DFT results

TiK2O3 (Imm2) by TM (remark: doubtful) → me* 2.50 m₀
Sc3Al2AgSe8 (R3m) by SCAN+rVV10 → me* 0.25 m₀
AlInCaTe4 (P4/nbm) by r²SCAN → me* 0.22 m₀
SrLiSb (P4/nmm) by PBEsol (remark: doubtful) → me* 0.15 m₀
In2K3Cl5 (I4/mmm) by mBEEF → me* 0.45 m₀
ScNaTe2 (R3m) by PBEsol → me* 0.68 m₀
ZrIrP (F-43m) by MN15-L → me* 0.45 m₀
MgGeN2 (P3m1) by AM05 (remark: doubtful: the gap is so narrow that the bands may be inverted) → me* 0.12 m₀
SnGaKSeS3 (P1) by r²SCAN → me* 0.47 m₀
ScBaSe2F (P4/mmm) by PBEsol → me* 0.28 m₀
CdPb3STe3 (R3m) by HSE06 (remark: doubtful) → me* 0.21 m₀
ZnCd4SSe4 (R3m) by PBEsol → me* 0.06 m₀
TaNa3SSe3 (R3m) by PBEsol → me* 2.13 m₀
Pb5HgSe3Te3 (P3m1) by revTPSS → me* 0.18 m₀
In2Te2BrI (Cm) by rVV10 → me* 0.22 m₀
Ca2SrNAs (P4/mmm) by mBEEF → me* 0.24 m₀